Computed values

Task: estimate the r2SCAN meta-GGA result for Mn2ZrO6 (space group P-31m) (at the lattice parameters of TiMn2O6).
Answer: net magnetic moment μ 0.7 μB/atom